Relaxed structures from a DFT study of interstitial Pt inside the layer in free-standing monolayer 2H-MoTe2

They can include metastable forms and reference structures, such as a clean host or a free molecule. Learned potentials proposed many of the starting structures, and made any amorphous part.

A slab (Mo36PtTe72, charge -1, net moment 1 μB), relaxed in HSE06:
109
Lattice="21.0747 0 0 -10.5374 18.2512 0 0 0 20" pbc="T T F"
Te 15.813 5.226 8.113
Te 10.658 14.137 8.12
Te 1.541 17.121 8.109
Te -8.638 17.183 8.143
Te 3.546 2.016 8.23
Te 7.033 2.034 8.206
Te 10.534 2.009 8.212
Te 17.619 2.224 8.193
Te 1.776 5.107 8.221
Te 5.281 5.082 8.215
Te 8.792 5.073 8.226
Te 12.311 5.064 8.217
Te -1.716 5.22 8.151
Te 3.53 8.131 8.207
Te 7.031 8.133 8.22
Te 10.535 8.112 8.204
Te 14.038 8.137 8.216
Te -3.5 8.159 8.221
Te 0.023 8.162 8.199
Te -5.265 11.147 8.195
Te 1.738 11.144 8.211
Te 12.311 11.135 8.207
Te -1.777 11.151 8.199
Te 5.26 11.18 8.213
Te 8.794 11.176 8.227
Te -0.087 14.137 8.196
Te 3.371 14.145 8.157
Te -6.983 14.17 8.229
Te -3.527 14.166 8.195
Te 5.09 17.144 8.2
Te -5.231 17.218 8.193
Te -1.814 17.213 8.217
Te 14.079 1.926 8.321
Te 0.052 2.053 8.27
Te 7.006 14.256 8.285
Te 8.944 17.128 8.29
Mo 7.006 0.006 10
Pt 18.687 0.633 9.999
Mo 16.053 0.84 10
Mo 8.789 3.025 10
Mo 12.263 3.044 10
Mo 1.811 3.081 10
Mo 5.303 3.05 10
Mo -1.693 3.331 9.999
Mo 15.825 3.402 10
Mo -3.495 6.13 10
Mo 3.535 6.117 10
Mo 7.033 6.099 10
Mo 10.562 6.095 10
Mo 14.07 6.11 10
Mo 0.002 6.167 10
Mo -5.272 9.149 10
Mo 1.769 9.134 10
Mo 8.801 9.132 10
Mo 12.28 9.123 10
Mo -1.734 9.156 10
Mo 5.267 9.152 10
Mo -7.002 12.13 10
Mo -0.04 12.139 10
Mo -3.527 12.154 10
Mo 3.468 12.167 10
Mo 7.016 12.159 10
Mo 10.594 12.178 10
Mo 9.01 15.009 10
Mo 5.033 15.097 10
Mo -8.736 15.196 10
Mo -5.227 15.203 10
Mo -1.805 15.166 10
Mo 1.612 15.163 10
Mo 3.144 17.964 10
Mo -10.235 18.164 10
Mo -6.956 18.189 10
Mo -0.06 18.216 10
Te 14.08 1.926 11.679
Te 0.052 2.053 11.729
Te 7.006 14.256 11.715
Te 8.943 17.129 11.709
Te 3.546 2.016 11.77
Te 7.033 2.034 11.795
Te 10.534 2.009 11.788
Te 17.62 2.224 11.806
Te 1.775 5.107 11.778
Te 5.281 5.082 11.785
Te 8.792 5.073 11.774
Te 12.311 5.064 11.783
Te -1.716 5.22 11.848
Te 3.53 8.131 11.793
Te 7.031 8.133 11.781
Te 10.535 8.112 11.797
Te 14.038 8.137 11.784
Te -3.499 8.159 11.779
Te 0.023 8.162 11.801
Te -5.265 11.147 11.805
Te 1.738 11.144 11.79
Te 12.311 11.135 11.793
Te -1.777 11.151 11.802
Te 5.26 11.179 11.787
Te 8.794 11.176 11.773
Te -0.087 14.137 11.805
Te 3.371 14.145 11.843
Te -6.983 14.17 11.772
Te -3.527 14.166 11.805
Te 5.09 17.144 11.8
Te -5.231 17.218 11.808
Te -1.814 17.213 11.783
Te 15.813 5.226 11.887
Te 10.658 14.138 11.88
Te 1.541 17.121 11.891
Te -8.638 17.184 11.857

A slab (Mo36PtTe72, charge -2), relaxed in r2SCAN+rVV10:
109
Lattice="21.2375 0 0 -10.6187 18.3922 0 0 0 20" pbc="T T F"
Te -1.74 5.27 8.127
Te 15.928 5.28 8.108
Te -8.729 17.309 8.114
Te 1.604 17.257 8.099
Te 3.56 2.019 8.211
Te 7.09 2.034 8.197
Te 10.632 2.017 8.206
Te 17.737 2.243 8.182
Te 1.765 5.127 8.213
Te 5.312 5.1 8.211
Te 8.865 5.094 8.221
Te 12.412 5.097 8.207
Te -3.53 8.231 8.217
Te 0.018 8.23 8.194
Te 3.546 8.177 8.203
Te 7.082 8.165 8.203
Te 10.619 8.165 8.205
Te 14.143 8.213 8.209
Te -5.307 11.244 8.195
Te -1.786 11.248 8.191
Te 1.753 11.234 8.19
Te 5.294 11.23 8.208
Te 8.858 11.233 8.223
Te 12.401 11.228 8.189
Te -7.054 14.278 8.216
Te -3.548 14.284 8.191
Te -0.057 14.252 8.193
Te 3.474 14.275 8.212
Te 7.063 14.274 8.187
Te 10.675 14.263 8.176
Te 8.969 17.238 8.21
Te -5.281 17.347 8.195
Te -1.804 17.344 8.213
Te 5.228 17.285 8.201
Te 14.214 1.933 8.327
Te 0.031 2.037 8.258
Pt 18.908 0.698 9.945
Mo 16.203 0.889 10.001
Mo 5.336 3.049 9.996
Mo 8.859 3.031 10
Mo 1.814 3.077 9.99
Mo 12.37 3.064 10.002
Mo -1.703 3.389 9.991
Mo 15.932 3.464 10.008
Mo 3.543 6.143 9.996
Mo 7.084 6.126 9.998
Mo 10.648 6.126 10.001
Mo -3.52 6.184 9.999
Mo -0.019 6.217 9.996
Mo 14.168 6.18 10.003
Mo -5.316 9.227 10.002
Mo -1.749 9.241 10
Mo 1.779 9.217 9.998
Mo 5.314 9.186 9.997
Mo 8.852 9.173 9.998
Mo 12.376 9.211 10.002
Mo -0.026 12.232 10
Mo 3.492 12.233 9.997
Mo 10.674 12.246 9.997
Mo 14.167 12.228 10
Mo -3.547 12.259 10.001
Mo 7.062 12.252 9.994
Mo 8.886 15.149 9.982
Mo 5.277 15.214 9.994
Mo -8.81 15.331 9.993
Mo -5.28 15.31 9.999
Mo -1.8 15.284 10.001
Mo 1.658 15.294 9.999
Mo 3.221 18.096 9.997
Mo -10.353 18.246 9.984
Mo -7.043 18.327 9.995
Mo -0.026 18.347 10
Mo -3.548 18.388 9.999
Te 14.21 1.944 11.688
Te 0.033 2.033 11.719
Te 8.937 17.263 11.734
Te 3.555 2.021 11.777
Te 7.087 2.035 11.8
Te 10.629 2.015 11.794
Te 17.753 2.226 11.779
Te 1.765 5.122 11.775
Te 5.309 5.1 11.783
Te 8.862 5.094 11.778
Te 12.412 5.099 11.794
Te -3.526 8.23 11.784
Te 0.019 8.227 11.802
Te 3.546 8.175 11.791
Te 7.081 8.166 11.793
Te 10.617 8.167 11.796
Te 14.143 8.214 11.797
Te -5.308 11.246 11.807
Te -1.785 11.248 11.809
Te 1.755 11.234 11.806
Te 5.296 11.232 11.784
Te 8.855 11.236 11.77
Te 12.398 11.233 11.811
Te -7.06 14.282 11.779
Te -3.55 14.285 11.81
Te -0.055 14.251 11.807
Te 3.479 14.275 11.783
Te 7.073 14.278 11.794
Te 10.664 14.275 11.806
Te -5.286 17.349 11.801
Te -1.805 17.344 11.787
Te 5.24 17.279 11.797
Te -1.74 5.26 11.867
Te 15.926 5.28 11.901
Te -8.743 17.313 11.869
Te 1.609 17.259 11.9

A slab (Mo36PtTe72, charge -2), relaxed in r2SCAN+rVV10:
109
Lattice="21.2375 0 0 -10.6187 18.3922 0 0 0 20" pbc="T T F"
Te 0.237 2.181 8.046
Te 17.46 2.207 8.047
Te 8.871 17.085 8.044
Te -1.774 5.332 8.136
Te -8.657 17.256 8.135
Te 5.123 17.263 8.135
Te 3.618 2.018 8.307
Te 14.075 2.023 8.306
Te 1.787 5.19 8.307
Te 15.9 5.194 8.308
Te -3.554 8.248 8.338
Te 0.009 8.249 8.334
Te -1.772 11.266 8.348
Te 7.019 14.244 8.304
Te 10.679 14.237 8.306
Te -7.023 14.255 8.337
Te -3.518 14.29 8.348
Te -0.023 14.292 8.346
Te 3.483 14.259 8.334
Te -5.24 17.34 8.334
Te 1.702 17.344 8.335
Te 7.102 2.039 8.354
Te 10.592 2.04 8.353
Te 5.318 5.114 8.352
Te 8.846 5.11 8.377
Te 12.373 5.115 8.357
Te 3.547 8.197 8.353
Te 7.079 8.171 8.376
Te 10.615 8.172 8.378
Te 14.144 8.197 8.355
Te -5.3 11.245 8.354
Te 1.756 11.248 8.35
Te 5.292 11.218 8.352
Te 8.846 11.223 8.356
Te 12.401 11.215 8.354
Te -1.77 17.355 8.35
Pt 19.459 1.017 9.143
Mo -1.768 3.42 9.946
Mo -10.31 18.218 9.945
Mo 1.842 3.107 10.036
Mo 15.844 3.114 10.039
Mo 8.849 15.231 10.036
Mo 6.772 18.217 9.954
Mo 5.332 3.061 10.131
Mo 12.361 3.057 10.134
Mo -3.496 6.175 10.082
Mo -0.055 6.18 10.081
Mo 3.547 6.153 10.131
Mo 14.145 6.157 10.136
Mo -1.771 9.238 10.137
Mo 1.777 9.223 10.147
Mo -7.067 12.237 10.149
Mo 3.522 12.24 10.146
Mo 7.058 12.242 10.133
Mo 10.635 12.237 10.135
Mo -8.789 15.342 10.08
Mo -5.274 15.305 10.136
Mo 1.734 15.305 10.134
Mo 5.247 15.348 10.079
Mo -7.063 18.319 10.08
Mo 3.527 18.327 10.079
Mo -3.513 18.385 10.147
Mo -0.027 18.387 10.147
Mo 8.848 3.06 10.162
Mo 7.069 6.125 10.162
Mo 10.62 6.128 10.164
Mo -5.324 9.218 10.15
Mo 5.304 9.198 10.161
Mo 8.847 9.199 10.164
Mo 12.389 9.196 10.165
Mo -3.534 12.265 10.155
Mo -0.008 12.266 10.154
Mo -1.77 15.318 10.154
Te 17.721 2.032 11.646
Te 8.85 17.396 11.643
Te -0.024 2.031 11.65
Te 3.515 2.017 11.864
Te 7.072 2.037 11.945
Te 10.62 2.036 11.948
Te 14.178 2.02 11.87
Te 1.735 5.1 11.864
Te 5.287 5.096 11.936
Te 12.402 5.096 11.937
Te 15.955 5.101 11.87
Te -1.773 5.169 11.937
Te -3.539 8.182 11.912
Te -0.003 8.183 11.911
Te 3.53 8.172 11.945
Te 5.304 11.245 11.947
Te 8.845 11.259 11.936
Te -7.073 14.302 11.911
Te 3.532 14.303 11.908
Te 7.07 14.335 11.868
Te 10.624 14.333 11.868
Te -8.799 17.338 11.936
Te 5.258 17.34 11.941
Te -5.304 17.363 11.911
Te 1.765 17.364 11.908
Te 8.844 5.106 11.953
Te 7.074 8.173 11.953
Te 10.616 8.173 11.956
Te 14.161 8.173 11.952
Te -5.304 11.243 11.953
Te -1.77 11.246 11.952
Te 1.762 11.245 11.951
Te 12.388 11.243 11.951
Te -3.534 14.301 11.952
Te -0.005 14.302 11.951
Te -1.77 17.361 11.952

A slab (Mo36PtTe72, charge -2, net moment 2 μB), relaxed in r2SCAN+rVV10:
109
Lattice="21.2375 0 0 -10.6187 18.3922 0 0 0 20" pbc="T T F"
Te 8.38 17.1 7.772
Te 6.937 14.161 8.269
Te 3.446 14.251 8.34
Te 5.113 17.319 8.269
Te 10.576 2.049 8.449
Te 14.128 2.063 8.353
Te 17.759 2.092 8.383
Te 12.377 5.113 8.426
Te 15.965 5.143 8.43
Te 1.75 5.215 8.449
Te -1.741 5.269 8.357
Te 7.063 8.134 8.448
Te -3.528 8.229 8.418
Te 10.617 8.161 8.426
Te 14.164 8.177 8.405
Te -5.257 11.223 8.419
Te 1.749 11.229 8.421
Te 5.271 11.185 8.399
Te 8.851 11.203 8.353
Te -1.748 11.253 8.418
Te 12.436 11.253 8.429
Te -6.927 14.25 8.358
Te -0.019 14.293 8.421
Te 10.691 14.332 8.382
Te -5.228 17.301 8.45
Te 1.703 17.364 8.399
Te 7.002 2.01 8.536
Te 5.241 5.059 8.537
Te 8.805 5.083 8.471
Te 0.006 8.22 8.484
Te 3.533 8.177 8.461
Te -3.497 14.288 8.483
Te -1.771 17.364 8.461
Te -0.114 2.104 8.584
Te -8.854 17.243 8.582
Te 3.385 1.955 8.714
Pt 9.973 18.019 9.547
Mo 8.68 15.373 9.934
Mo 7.035 18.221 9.934
Mo 14.112 0.015 10.146
Mo 15.904 3.029 10.141
Mo 7.07 12.214 10.146
Mo 10.576 12.258 10.141
Mo 5.224 15.277 10.079
Mo 12.391 3.057 10.203
Mo -1.84 3.406 10.244
Mo 10.603 6.121 10.227
Mo 14.159 6.146 10.202
Mo -3.476 6.217 10.217
Mo -5.31 9.196 10.214
Mo 5.306 9.194 10.234
Mo 8.843 9.202 10.203
Mo 12.402 9.189 10.202
Mo -1.783 9.258 10.241
Mo -3.493 12.221 10.24
Mo -6.976 12.272 10.216
Mo 0.005 12.265 10.231
Mo 3.518 12.262 10.19
Mo -8.592 15.098 10.243
Mo 1.76 15.308 10.19
Mo -0.003 18.39 10.234
Mo 8.826 3.046 10.272
Mo 7.051 6.12 10.272
Mo -0.013 6.19 10.292
Mo 3.489 6.196 10.306
Mo 1.791 9.241 10.255
Mo -5.263 15.286 10.292
Mo -1.722 15.322 10.255
Mo -3.509 18.317 10.306
Mo 5.274 3.044 10.36
Mo 1.696 3.433 10.413
Mo -6.799 18.145 10.413
Mo 1.457 0.842 10.505
Te 17.749 1.911 11.804
Te 7.063 14.329 11.845
Te 10.529 14.413 11.805
Te 5.322 17.345 11.846
Te 8.841 17.365 11.755
Te 15.958 5.078 11.942
Te 12.376 11.28 11.943
Te 10.643 2.046 12.026
Te 14.187 2.03 11.975
Te 8.847 5.108 12.044
Te 12.403 5.104 11.996
Te -3.554 8.22 12.027
Te 7.093 8.194 12.026
Te 10.622 8.188 11.995
Te 14.153 8.171 12.007
Te -0.011 8.265 12.043
Te -5.278 11.205 12.027
Te 1.788 11.28 12.031
Te 5.321 11.27 11.982
Te 8.852 11.27 11.974
Te -3.467 14.251 12.043
Te 0.044 14.301 12.031
Te 3.551 14.312 11.964
Te 1.802 17.365 11.982
Te 3.448 1.991 12.129
Te 7.082 2.01 12.094
Te 5.281 5.128 12.094
Te -1.811 5.271 12.142
Te 3.557 8.251 12.072
Te -1.74 11.258 12.057
Te -6.961 14.189 12.14
Te -1.695 17.348 12.071
Te -0.109 2.308 12.168
Te 1.759 5.339 12.228
Te -8.675 17.145 12.168
Te -5.116 17.247 12.227

A slab (Mo36PtTe72, charge -2, net moment 4 μB), relaxed in r2SCAN+rVV10:
109
Lattice="21.2375 0 0 -10.6187 18.3922 0 0 0 20" pbc="T T F"
Te 8.382 17.101 7.77
Te 6.924 14.156 8.267
Te 5.103 17.31 8.269
Te 14.131 2.057 8.374
Te 17.75 2.077 8.393
Te 12.376 5.11 8.435
Te 15.948 5.137 8.418
Te 1.761 5.233 8.449
Te -1.741 5.254 8.384
Te -3.535 8.214 8.429
Te 10.613 8.163 8.436
Te 14.158 8.175 8.415
Te -5.273 11.224 8.43
Te -1.756 11.247 8.43
Te 1.745 11.23 8.429
Te 5.266 11.188 8.408
Te 8.847 11.209 8.374
Te 12.422 11.243 8.418
Te 3.441 14.248 8.354
Te -6.939 14.258 8.385
Te -0.021 14.288 8.43
Te 10.673 14.334 8.395
Te -5.206 17.3 8.448
Te 1.703 17.359 8.407
Te 7.016 2.013 8.54
Te 10.581 2.046 8.455
Te 5.251 5.07 8.541
Te 8.81 5.086 8.481
Te 7.062 8.14 8.454
Te 0.004 8.224 8.483
Te 3.535 8.185 8.472
Te -3.495 14.283 8.482
Te -1.763 17.361 8.473
Te -0.067 2.116 8.564
Te -8.824 17.277 8.567
Te 3.411 1.968 8.71
Pt 9.969 18.022 9.521
Mo 8.649 15.337 9.955
Mo 6.991 18.215 9.954
Mo 5.22 15.274 10.093
Mo 12.387 3.055 10.213
Mo 15.904 3.054 10.153
Mo -1.82 3.35 10.245
Mo 10.607 6.124 10.236
Mo 14.162 6.14 10.211
Mo -3.515 6.188 10.222
Mo -1.784 9.245 10.247
Mo 5.31 9.2 10.245
Mo 8.838 9.2 10.214
Mo 12.398 9.195 10.211
Mo 15.923 9.193 10.222
Mo -3.504 12.225 10.247
Mo 7.054 12.223 10.159
Mo 10.596 12.246 10.154
Mo -7.018 12.254 10.222
Mo 0.001 12.261 10.24
Mo 3.512 12.258 10.202
Mo -8.628 15.142 10.246
Mo 1.753 15.306 10.202
Mo 0.004 18.39 10.245
Mo 3.492 18.39 10.159
Mo 8.835 3.046 10.28
Mo 7.056 6.129 10.28
Mo 0.005 6.206 10.295
Mo 3.499 6.2 10.313
Mo 1.782 9.243 10.263
Mo -5.24 15.294 10.295
Mo -1.725 15.313 10.263
Mo -3.501 18.324 10.313
Mo 5.291 3.054 10.363
Mo 1.708 3.448 10.404
Mo -6.778 18.145 10.404
Mo 1.472 0.85 10.48
Te 8.873 17.385 11.731
Te 17.736 1.906 11.823
Te 10.517 14.407 11.824
Te 7.051 14.326 11.879
Te 5.313 17.336 11.877
Te 10.645 2.044 12.04
Te 14.187 2.027 11.977
Te 12.402 5.102 12.006
Te 15.944 5.077 11.971
Te -3.56 8.203 12.029
Te 7.092 8.197 12.041
Te 10.619 8.189 12.005
Te 14.149 8.169 12.013
Te -5.294 11.208 12.029
Te 1.781 11.278 12.043
Te 5.314 11.271 11.998
Te 8.848 11.273 11.978
Te 12.368 11.27 11.971
Te 0.039 14.296 12.043
Te 3.544 14.308 11.975
Te 1.799 17.359 11.999
Te 3.462 1.998 12.118
Te 7.091 2.014 12.103
Te 5.289 5.134 12.102
Te 8.851 5.11 12.052
Te -1.808 5.253 12.12
Te -0.014 8.264 12.055
Te 3.556 8.255 12.077
Te -1.75 11.251 12.06
Te -6.972 14.2 12.121
Te -3.468 14.247 12.056
Te -1.692 17.345 12.077
Te -0.081 2.3 12.166
Te 1.765 5.344 12.23
Te -8.667 17.171 12.167
Te -5.108 17.249 12.23

A slab (Mo36PtTe72, charge -2, net moment 2 μB), relaxed in r2SCAN+rVV10:
109
Lattice="21.2375 0 0 -10.6187 18.3922 0 0 0 20" pbc="T T F"
Te -1.728 5.266 8.131
Te 15.936 5.298 8.104
Te 1.586 17.243 8.101
Te -8.741 17.321 8.127
Te 3.562 2.024 8.218
Te 7.095 2.032 8.201
Te 10.637 1.99 8.215
Te 17.734 2.274 8.19
Te 1.779 5.13 8.217
Te 5.326 5.1 8.213
Te 8.882 5.086 8.219
Te 12.445 5.094 8.229
Te -3.53 8.235 8.225
Te 0.021 8.224 8.195
Te 3.555 8.172 8.203
Te 7.094 8.163 8.209
Te 10.628 8.161 8.204
Te 14.151 8.235 8.193
Te -1.792 11.244 8.189
Te 1.747 11.219 8.194
Te 5.296 11.228 8.215
Te 8.861 11.236 8.224
Te 12.398 11.233 8.196
Te -5.31 11.255 8.189
Te -0.067 14.246 8.205
Te 3.445 14.241 8.182
Te -7.064 14.288 8.22
Te -3.56 14.281 8.188
Te 7.058 14.281 8.216
Te 10.681 14.268 8.162
Te 5.185 17.247 8.228
Te -5.289 17.349 8.196
Te -1.826 17.329 8.199
Te 14.227 1.932 8.303
Te 0.035 2.054 8.264
Te 8.939 17.268 8.278
Pt 18.84 0.685 9.998
Mo 16.199 0.864 9.999
Mo 5.34 3.049 10
Mo 8.867 3.028 10
Mo 12.391 3.032 10
Mo 1.816 3.086 10
Mo -1.702 3.378 9.999
Mo 15.933 3.461 10
Mo 3.557 6.142 10
Mo 7.102 6.119 10
Mo 10.656 6.126 10
Mo -3.511 6.177 10
Mo -0.005 6.212 10
Mo 14.22 6.226 10
Mo -5.326 9.248 10
Mo -1.745 9.241 10
Mo 1.783 9.202 10
Mo 5.317 9.181 10
Mo 8.866 9.177 10
Mo 12.385 9.209 10
Mo -0.034 12.217 10
Mo 3.481 12.228 10
Mo 7.069 12.242 10
Mo 14.168 12.237 10
Mo -3.553 12.258 10
Mo 10.669 12.262 10
Mo 8.93 15.141 10
Mo 5.196 15.163 10
Mo -8.825 15.336 10
Mo -5.286 15.313 10
Mo -1.824 15.286 10
Mo 1.672 15.278 10
Mo 3.193 18.109 10
Mo -10.355 18.279 10
Mo -7.045 18.331 10
Mo -0.056 18.295 10
Mo -3.551 18.381 10
Te 14.228 1.933 11.697
Te 0.034 2.054 11.735
Te 8.938 17.269 11.72
Te 3.562 2.024 11.782
Te 7.095 2.032 11.799
Te 10.637 1.99 11.785
Te 17.735 2.274 11.809
Te 1.779 5.129 11.783
Te 5.326 5.1 11.787
Te 8.882 5.086 11.781
Te 12.445 5.094 11.771
Te -3.53 8.235 11.776
Te 0.021 8.223 11.805
Te 3.555 8.172 11.797
Te 7.094 8.163 11.791
Te 10.628 8.161 11.797
Te 14.151 8.235 11.807
Te -1.791 11.244 11.812
Te 1.747 11.219 11.806
Te 5.296 11.228 11.785
Te 8.861 11.236 11.776
Te 12.398 11.233 11.805
Te -5.31 11.255 11.812
Te -0.067 14.246 11.795
Te 3.445 14.241 11.818
Te -7.064 14.288 11.78
Te -3.56 14.281 11.812
Te 7.058 14.281 11.784
Te 10.68 14.268 11.837
Te 5.185 17.248 11.771
Te -5.289 17.349 11.804
Te -1.826 17.33 11.801
Te -1.728 5.265 11.868
Te 15.936 5.297 11.896
Te 1.586 17.243 11.899
Te -8.741 17.321 11.873

A slab (Mo36PtTe72, charge -2, net moment 2 μB), relaxed in HSE06:
109
Lattice="21.0747 0 0 -10.5374 18.2512 0 0 0 20" pbc="T T F"
Te -1.712 5.242 8.137
Te 15.817 5.269 8.111
Te 1.553 17.11 8.111
Te -8.661 17.191 8.135
Te 3.542 2.016 8.225
Te 7.041 2.025 8.208
Te 10.548 1.975 8.222
Te 17.605 2.269 8.207
Te 1.771 5.104 8.226
Te 5.29 5.07 8.221
Te 8.817 5.055 8.225
Te 12.355 5.068 8.241
Te 3.532 8.12 8.209
Te 7.043 8.111 8.219
Te 10.548 8.107 8.209
Te -3.504 8.181 8.233
Te 0.023 8.171 8.201
Te 14.044 8.184 8.195
Te 1.731 11.137 8.202
Te -5.27 11.175 8.194
Te -1.78 11.163 8.195
Te 5.256 11.154 8.223
Te 8.795 11.16 8.229
Te 12.305 11.151 8.205
Te -0.077 14.139 8.211
Te 3.4 14.131 8.177
Te -7.005 14.183 8.225
Te -3.537 14.174 8.194
Te 7.004 14.191 8.237
Te 10.615 14.158 8.158
Te 5.112 17.121 8.242
Te -5.246 17.221 8.202
Te -1.825 17.198 8.202
Te 14.111 1.92 8.31
Te 0.042 2.05 8.278
Te 8.891 17.144 8.289
Pt 18.698 0.682 10
Mo 16.061 0.87 10
Mo 5.302 3.035 10
Mo 8.797 3.013 10
Mo 12.285 3.015 10
Mo 1.813 3.074 10
Mo -1.685 3.374 10
Mo 15.802 3.447 10
Mo -3.48 6.141 10
Mo 3.535 6.108 10
Mo 7.052 6.08 10
Mo 10.574 6.091 10
Mo -0.003 6.178 10
Mo 14.123 6.2 10
Mo 1.772 9.137 10
Mo 5.277 9.123 10
Mo 8.804 9.12 10
Mo 12.292 9.141 10
Mo -5.288 9.186 10
Mo -1.731 9.177 10
Mo -0.039 12.128 10
Mo 3.451 12.14 10
Mo -7.011 12.15 10
Mo -3.527 12.168 10
Mo 7.018 12.151 10
Mo 10.589 12.173 10
Mo 5.113 15.047 10
Mo 8.902 15.029 10
Mo -8.749 15.217 10
Mo -5.245 15.2 10
Mo -1.819 15.174 10
Mo 1.646 15.157 10
Mo 3.14 17.984 10
Mo -10.259 18.147 10
Mo -0.078 18.149 10
Mo -6.982 18.198 10
Mo -3.527 18.246 10
Te 14.111 1.92 11.69
Te 0.041 2.05 11.721
Te 8.89 17.144 11.711
Te 3.542 2.016 11.775
Te 7.041 2.025 11.792
Te 10.548 1.975 11.778
Te 17.605 2.269 11.793
Te 1.771 5.104 11.774
Te 5.29 5.07 11.779
Te 8.817 5.055 11.774
Te 12.355 5.068 11.759
Te 3.532 8.12 11.791
Te 7.043 8.111 11.781
Te 10.548 8.107 11.791
Te -3.504 8.181 11.767
Te 0.023 8.171 11.799
Te 14.044 8.184 11.805
Te 1.731 11.137 11.798
Te -5.27 11.175 11.806
Te -1.78 11.163 11.805
Te 5.256 11.153 11.777
Te 8.795 11.16 11.772
Te 12.305 11.151 11.795
Te -0.077 14.139 11.789
Te 3.4 14.131 11.823
Te -7.005 14.183 11.775
Te -3.537 14.174 11.806
Te 7.004 14.191 11.763
Te 10.615 14.158 11.842
Te 5.111 17.122 11.758
Te -5.246 17.221 11.798
Te -1.825 17.198 11.799
Te -1.712 5.242 11.863
Te 15.817 5.269 11.888
Te 1.553 17.11 11.889
Te -8.662 17.191 11.865

A slab (Mo36PtTe72, charge -2), relaxed in HSE06:
109
Lattice="21.0747 0 0 -10.5374 18.2512 0 0 0 20" pbc="T T F"
Te -1.712 5.242 8.136
Te 15.82 5.272 8.108
Te 1.553 17.109 8.111
Te -8.664 17.191 8.136
Te 3.537 2.015 8.225
Te 7.038 2.023 8.209
Te 10.542 1.969 8.22
Te 17.601 2.268 8.204
Te 1.77 5.103 8.226
Te 5.289 5.069 8.221
Te 8.818 5.053 8.226
Te 3.532 8.119 8.209
Te 7.044 8.109 8.22
Te 10.549 8.106 8.208
Te -3.503 8.183 8.235
Te 0.024 8.171 8.202
Te 14.045 8.189 8.191
Te 1.733 11.137 8.203
Te -5.269 11.177 8.194
Te -1.779 11.164 8.194
Te 5.257 11.152 8.223
Te 8.795 11.159 8.229
Te 12.305 11.152 8.207
Te -0.076 14.139 8.212
Te 3.403 14.131 8.176
Te -7.006 14.184 8.225
Te -3.537 14.174 8.195
Te 7.003 14.191 8.238
Te 10.614 14.158 8.157
Te 5.115 17.127 8.244
Te -5.248 17.221 8.202
Te -1.827 17.195 8.201
Te 14.109 1.92 8.308
Te 0.035 2.051 8.279
Te 12.361 5.066 8.251
Te 8.89 17.145 8.288
Pt 18.695 0.683 9.999
Mo 16.056 0.881 10
Mo 5.298 3.034 10
Mo 8.795 3.009 10
Mo 12.275 3.003 10
Mo 1.807 3.074 10
Mo -1.691 3.376 10
Mo 15.805 3.458 10
Mo -3.476 6.138 10
Mo 3.535 6.107 10
Mo 7.052 6.077 10
Mo 10.572 6.093 10
Mo -0.004 6.176 10
Mo 14.137 6.213 10
Mo 1.773 9.135 10
Mo 5.276 9.121 10
Mo 8.806 9.119 10
Mo 12.293 9.139 10
Mo -5.29 9.19 10
Mo -1.729 9.18 10
Mo -0.039 12.128 10
Mo 3.454 12.141 10
Mo 7.018 12.15 10
Mo -7.011 12.152 10
Mo -3.526 12.168 10
Mo 10.587 12.174 10
Mo 8.902 15.029 10
Mo 5.113 15.051 10
Mo -8.752 15.217 10
Mo -5.247 15.2 10
Mo -1.819 15.173 10
Mo 1.65 15.156 10
Mo 3.14 17.982 10
Mo -10.262 18.149 10
Mo -0.08 18.144 10
Mo -6.984 18.196 10
Mo -3.529 18.244 10
Te 14.11 1.921 11.692
Te 0.035 2.051 11.721
Te 12.362 5.066 11.75
Te 8.889 17.145 11.711
Te 3.537 2.015 11.775
Te 7.038 2.023 11.791
Te 10.542 1.969 11.781
Te 17.602 2.268 11.794
Te 1.77 5.103 11.774
Te 5.289 5.069 11.78
Te 8.818 5.053 11.775
Te 3.532 8.119 11.792
Te 7.044 8.109 11.781
Te 10.549 8.106 11.792
Te -3.503 8.183 11.765
Te 0.024 8.17 11.798
Te 14.046 8.189 11.81
Te 1.733 11.137 11.797
Te -5.269 11.177 11.807
Te -1.779 11.164 11.807
Te 5.257 11.152 11.778
Te 8.795 11.159 11.772
Te 12.305 11.152 11.794
Te -0.076 14.139 11.789
Te 3.403 14.131 11.824
Te -7.006 14.184 11.775
Te -3.537 14.174 11.806
Te 7.003 14.191 11.762
Te 10.613 14.158 11.844
Te 5.115 17.127 11.756
Te -5.248 17.221 11.799
Te -1.827 17.196 11.8
Te -1.712 5.242 11.864
Te 15.82 5.271 11.892
Te 1.553 17.109 11.89
Te -8.665 17.192 11.864
